DFT results

Pmn21-HfO2 (polar orthorhombic) as a freestanding (100) slab 7 cation layers thick, indices in the a, b, c = 3.4, 5.1, 3.8 Å setting, adsorbate-free
functional: HSE06 on r²SCAN+rVV10 geometries
remark: not checked against measurements; it may have no barrier to the lower form; only metastable; the k-mesh can miss a band edge
electron affinity from the bulk CBM, averaged over both surfaces: 0.95 eV

slab model of the monoclinic ZrO2 (011) surface (P21/c, free-standing, 8 cation layers), H2O adsorbed on both faces, 5 per 38 Å² on each
functional: r²SCAN+rVV10
remark: not checked against measurements; some molecules are loosely bound and turn easily; sensitive to the arrangement of H; the k-mesh can miss a band edge
electron affinity from the bulk CBM, averaged over both surfaces: 1.71 eV

unsupported 4-cation-layer (011) slab cleaved from ferroelectric o-Hf0.5Zr0.5O2 (Pca21), c-axis polarization, plane-by-plane Hf/Zr alternation, 1 extra F⁻ on the + surface and as many F in place of O on the − surface per 37 Å² cell
functional: HSE06 on r²SCAN+rVV10 geometries
remark: not checked against measurements; the k-mesh can miss a band edge
depth of the bulk conduction band minimum below the vacuum level of the positive polar face: 3.66 eV
electron affinity χ of the negatively poled surface, referenced to the bulk conduction band minimum: 1.67 eV